ordered GaTe₀.₅Se₀.₅ (space group #160), under 1 GPa pressure | MACE-MPA-0+D3(BJ) (machine-learned potential) | volume per atom 26.2 A^3/atom